Simulation summary

Q: What does r2SCAN give for Sc$_5$Sb$_2$P in Pnma, no. 62?
A: The density of states at the Fermi level with spin-orbit coupling is 0.66 per eV per atom.